DFT results

According to r2SCAN, EuBeH4 [Pnma] has an onset of opposite-spin states below the top of the valence band of 3.28 eV and a spin splitting between the conduction band edges of 0.28 eV. According to r2SCAN, Na2LiHgF6 [P1] has an onset of opposite-spin states below the top of the valence band of 0.20 eV and a spin splitting between the conduction band edges of 3.70 eV. At the r2SCAN+rVV10 level, Cs3Ho3NpS8 [R-3m] shows an onset of opposite-spin states below the top of the valence band of 0.60 eV and a spin splitting between the conduction band edges of 0.73 eV. According to r2SCAN, HfNb3(PO4)6 [R3] has an onset of opposite-spin states below the top of the valence band of 3.56 eV and a spin splitting between the conduction band edges of 0.15 eV. According to r2SCAN+rVV10, Ca3EuBr8 [R-3m] has an onset of opposite-spin states below the top of the valence band of 3.45 eV and a spin splitting between the conduction band edges of 0.53 eV. According to r2SCAN, Rb2EuGaSi4O12 [C2/c] has an onset of opposite-spin states below the top of the valence band of 0.70 eV and a spin splitting between the conduction band edges of 3.63 eV. At the r2SCAN+U level, Fe9(PO4)8 [P-1] shows an onset of opposite-spin states below the top of the valence band of 0.40 eV and a spin splitting between the conduction band edges of 0.06 eV. At the r2SCAN level, Ce2PoO2 [I4/mmm] shows an onset of opposite-spin states below the top of the valence band of 1.10 eV and a spin splitting between the conduction band edges of 0.61 eV. According to r2SCAN+U, NaLiMoCl6 [P-31c] has an onset of opposite-spin states below the top of the valence band of 0.75 eV and a spin splitting between the conduction band edges of 1.32 eV. At the r2SCAN+rVV10 level, RbCdRuCl6 [C2] shows an onset of opposite-spin states below the top of the valence band of 0.35 eV and a spin splitting between the conduction band edges of 1.35 eV. At the r2SCAN level, KCeP2S6 [P21/c] shows an onset of opposite-spin states below the top of the valence band of 1.00 eV and a spin splitting between the conduction band edges of 0.83 eV. According to r2SCAN+U+rVV10, Na5TiCl8 [Cmmm] has an onset of opposite-spin states below the top of the valence band of 1.61 eV and a spin splitting between the conduction band edges of 0.66 eV. At the r2SCAN+U level, ScInCrF6 [C2] shows an onset of opposite-spin states below the top of the valence band of 1.51 eV and a spin splitting between the conduction band edges of 0.49 eV. At the r2SCAN level, Eu3BiHf4O14 [R-3m] shows an onset of opposite-spin states below the top of the valence band of 0.33 eV and a spin splitting between the conduction band edges of 3.38 eV. At the r2SCAN+U+rVV10 level, CuV2F12 [P-1] shows an onset of opposite-spin states below the top of the valence band of 0.61 eV and a spin splitting between the conduction band edges of 0.03 eV. At the r2SCAN+U level, ScCrNbO6 [P-31c] shows an onset of opposite-spin states below the top of the valence band of 0.71 eV and a spin splitting between the conduction band edges of 1.84 eV.